DFT results

At the r2SCAN level, an O atom (bonded to 1 In, 1 Ga and 1 Zn; 2.14 Å from the defect) at interstitial H (charge +1; as a hydroxyl; nearest metals Ga at 2.4 Å, Zn at 2.5 Å, Ga at 2.7 Å, Ga at 3.4 Å and Zn at 3.5 Å) in low-density non-crystalline InGaZnO4 (mass density 5.24 g/cm³) (remark: not checked against measurements; a learned potential made the glass; without the cell's charged background, about 0.2 eV higher per unit of positive charge; with the core hole its sign may differ) shows an initial-state O 1s binding-energy shift (relative to its element's mean in the defect-free film) of 0.04 eV and an initial-state O 1s binding-energy shift (relative to the same atom without the defect) of 0.15 eV.